DFT results

gas-phase reaction Ni(CO)3(NCMe) → Ni(CO)2(NCMe) + CO, NCMe: acetonitrile
functional: ωB97M-V//PBE0-D3(BJ)
remark: this method missed its lab check; unsure, as CCSD(T) disagrees
Gibbs free energy of reaction at 500 K and 1 bar: 10 kJ mol⁻¹
Gibbs free energy of reaction at 700 K and 1 bar: -23 kJ mol⁻¹

the gas-phase reaction AuMe3(CNMe) → AuMe3 + CNMe, CNMe: methyl isocyanide
functional: ωB97M-V//PBE0-D3(BJ)
remark: this method missed its lab check
Gibbs free energy of reaction at 500 K and 1 bar: 53 kJ mol⁻¹
Gibbs free energy of reaction at 700 K and 1 bar: 21 kJ mol⁻¹